First-principles data

## scandium molybdenum oxide (ScMoO2) [No. 166], (11-20) face, 7.6 Å thick
PBEsol+DMFT results
calculated band gap: 0.00 eV

## TlSe-type InGaTe2 [I4/mcm], Pb substituting for In, 1 in 8
r²SCAN+SOC results
remark: doubtful: it includes the strain energy of another functional's geometry
ΔE_sub: 0.32 eV